Si on C's site in 3C-SiC (space group F-43m) (3C polytype, charge +1, spin 1/2, about Cs symmetry, nucleus: Si with 3 C at 1.85 Å and 1 Si at 2.24 Å, 2.24 Å from the atom with the most spin) was studied in HSE06 hybrid DFT (remark: the isotropic part lacks core polarization), where its Fermi-contact hyperfine coupling a for silicon-29 equals -1.96 MHz and its ²⁹Si dipolar hyperfine coupling T (A∥ = a_iso + 2T) equals -24.5 MHz.
Within DD-PBE0 on HSE06 geometries, a magnesium-for-silicon substitution complexed with a gallium-for-silicon substitution (Mg_Si–Ga_Si) in α-quartz silica (space group P3₂21, No. 154) (charge 0, spin 1/2, about C1 symmetry, nucleus: Si with 4 O at 1.56 to 1.64 Å, 3.96 Å from the atom with the most spin) (remark: the isotropic part lacks core polarization) is found to have a Fermi-contact hyperfine coupling a for silicon-29 of -0.11 MHz and a ²⁹Si dipolar hyperfine coupling T (A∥ = a_iso + 2T) of -0.25 MHz.
An indium substitutional complexed with a gold substitutional (In_Si–Au_Si) in silicon (Si) (charge +1, spin 1/2, about Cs symmetry, nucleus: Si with 4 Si at 2.35 to 2.36 Å, 3.76 Å from the atom with the most spin) was studied in r²SCAN on HSE06 geometries (remark: the isotropic part lacks core polarization), where its Fermi-contact hyperfine coupling a for silicon-29 equals -11.5 MHz and its ²⁹Si dipolar hyperfine coupling T (A∥ = a_iso + 2T) equals -3.08 MHz.
Within DD-PBE0 on HSE06 geometries, a silicon-for-boron substitution complexed with a carbon-for-boron substitution (Si_B–C_B) in hexagonal boron nitride (at the measured lattice, charge +1, spin 1/2, about C1 symmetry, nucleus: Si with 3 N at 1.68 to 1.74 Å, part of the defect and with the most spin) (remark: the isotropic part lacks core polarization) is found to have a Fermi-contact hyperfine coupling a for silicon-29 of -918 MHz and a ²⁹Si dipolar hyperfine coupling T (A∥ = a_iso + 2T) of -62.0 MHz.
Within DD-PBE0 on HSE06 geometries, an oxygen monovacancy complexed with a lanthanum-for-zirconium substitution (V_O–La_Zr) in zircon (ZrSiO₄) (charge +2, spin 1/2, about C1 symmetry, nucleus: Si with 4 O at 1.61 to 1.65 Å, 2.89 Å from the atom with the most spin) (remark: the defect's images may have set the spin's place; the isotropic part lacks core polarization) is found to have a Fermi-contact hyperfine coupling a for silicon-29 of 11.8 MHz and a ²⁹Si dipolar hyperfine coupling T (A∥ = a_iso + 2T) of -0.53 MHz.
A bismuth-for-hafnium substitution (Bi_Hf) in hafnon (hafnium silicate) (charge 0, spin 1/2, about D2d symmetry, nucleus: Si with 4 O at 1.62 to 1.63 Å, 3.67 Å from the atom with the most spin, mean of 4 alike) was studied in r²SCAN on HSE06 geometries (remark: the isotropic part lacks core polarization), where its Fermi-contact hyperfine coupling a for silicon-29 equals -6.53 MHz and its ²⁹Si dipolar hyperfine coupling T (A∥ = a_iso + 2T) equals -1.36 MHz.
A tantalum-for-silicon substitution (Ta_Si) in zinc-blende SiGe (an ordered alloy, charge 0, spin 1/2, about D2d symmetry, nucleus: Si with 4 Ge at 2.40 Å, 3.95 Å from the atom with the most spin, mean of 4 alike) was studied in DD-PBE0 on HSE06 geometries (remark: the isotropic part lacks core polarization), where its Fermi-contact hyperfine coupling a for silicon-29 equals -1.12 MHz and its ²⁹Si dipolar hyperfine coupling T (A∥ = a_iso + 2T) equals 0.28 MHz.
A silicon-for-arsenic substitution complexed with a silicon-for-arsenic substitution (Si_As–Si_As) in gallium arsenide (GaAs) (charge -1, spin 1/2, about C2v symmetry, nucleus: Si with 4 Ga at 2.38 to 2.44 Å, part of the defect and with the most spin, mean of 2 alike) was studied in DD-PBE0 on HSE06 geometries (remark: probably depends on the cell's size; the isotropic part lacks core polarization), where its Fermi-contact hyperfine coupling a for silicon-29 equals -8.02 MHz and its ²⁹Si dipolar hyperfine coupling T (A∥ = a_iso + 2T) equals -16.4 MHz.
Within PBEsol on HSE06 geometries, Ag on Si's site in β-Si3N4 (space group P63/m) (charge +1, spin 2, about Cs symmetry, nucleus: Si with 4 N at 1.69 to 1.74 Å, 3.6 Å from the atom with the most spin, mean of 2 alike) (remark: the ground state is unsure; the isotropic part lacks core polarization) is found to have a Fermi-contact hyperfine coupling a for silicon-29 of 3.56 MHz and a ²⁹Si dipolar hyperfine coupling T (A∥ = a_iso + 2T) of 0.15 MHz.
Within HSE06 hybrid DFT, a titanium-for-hafnium substitution complexed with a silicon-for-hafnium substitution (Ti_Hf–Si_Hf) in monoclinic hafnium oxide (charge +1, spin 1/2, about C1 symmetry, nucleus: Si with 5 O at 1.70 to 1.88 Å, part of the defect, 1.77 Å from the atom with the most spin) (remark: a lower, rearranged state exists; the isotropic part lacks core polarization) is found to have a Fermi-contact hyperfine coupling a for silicon-29 of 17.2 MHz and a ²⁹Si dipolar hyperfine coupling T (A∥ = a_iso + 2T) of -0.53 MHz.
Within PBEsol on HSE06 geometries, P on In's site next to Si on In's site in zinc-blende InP (space group F-43m) (charge +2, spin 1/2, about Cs symmetry, nucleus: Si with 4 P at 2.28 to 2.30 Å, part of the defect, 2.28 Å from the atom with the most spin) (remark: the isotropic part lacks core polarization) is found to have a Fermi-contact hyperfine coupling a for silicon-29 of -26.1 MHz and a ²⁹Si dipolar hyperfine coupling T (A∥ = a_iso + 2T) of -3.30 MHz.